DFT results

compound & theory & result \\
\hline
WBr4F + HF → WBr3F2 + HBr (gas-phase protonolysis) & ωB97X-D3(BJ) & first reactant's reacting W–Br bond length 2.37 Å; W-Br Mayer BO (reacting bond, reactant 1) 1.25; first reactant's Hirshfeld charge on tungsten 0.51 e; H–F bond length (reacting bond, second reactant) 0.93 Å; Mayer bond order of the reacting H-F bond in the second reactant 0.97 \\
homogeneous gas-phase protolytic reaction between W(NH$_2$)$_3$Br$_2$ and NH$_3$ producing W(NH$_2$)$_4$Br and HBr & ωB97X-D3(BJ) & first reactant's reacting W–Br bond length 2.49 Å; W-Br Mayer BO (reacting bond, reactant 1) 0.90; first reactant's Hirshfeld charge on tungsten 0.57 e; H–N bond length (reacting bond, second reactant) 1.01 Å; Mayer bond order of the reacting H-N bond in the second reactant 1.00 \\